DFT results

1. monoclinic Au7Cu2 (C2/m, no. 12): HSE06 volume 16.4 Å³ per atom
2. PSnF7 (P-1): r2SCAN+rVV10 volume 12.2 Å³ per atom